compound, case, method, remark, result
the reaction Ir(acac)2* + O* → Ir(CH3C(O)CC(CH3)O)(acac)* + OH* on Ir(211), acac: acetylacetonate, r2SCAN+rVV10//rev-vdW-DF2, this method puts whole depositions too far uphill, reaction energy (each species adsorbed separately) -0.31 eV
reaction Ti(N(CH3)2)2Cl2* + H* → Ti(N(CH3)2)2Cl* + HCl* on Al-terminated Al3Ti(110), -, optB88-vdW//rev-vdW-DF2, the same calculation in rev-vdW-DF2 missed its lab check, activation barrier from the separately adsorbed reactants 1.90 eV
H abstraction from CH3OH* to give CH3O* and H* on Mo(110) bearing 1.7 PhEt per nm², "1.75 nm² cell, PhEt: ethylbenzene", r2SCAN+rVV10//rev-vdW-DF2, the same calculation in rev-vdW-DF2 missed its lab check on clean surfaces' barriers; the search may have missed a lower arrangement of the layer; the clean surface's cell may differ in width, "energy of the transition state less that on the clean surface, both relative to the gas 0.15 eV"
InGaZnO4 (R3m) with Zr on 25% of the Ga sites (3.1×10²¹ cm⁻³), "crystal with Ga and Zn in separate layers, periodic array of neutral dopants, at the undoped r2SCAN lattice, no spin-orbit coupling", HSE06 on r2SCAN geometries, this method missed its lab check, theoretical change in the band gap (undoped host with as many electrons in jellium) -0.244 eV; rise of the absorption edge (undoped host with as many electrons in jellium) 1.878 eV; optical effective mass (undoped host with as many electrons in jellium) 0.610 m_e; unscreened plasma energy (undoped host with as many electrons in jellium) 2.63 eV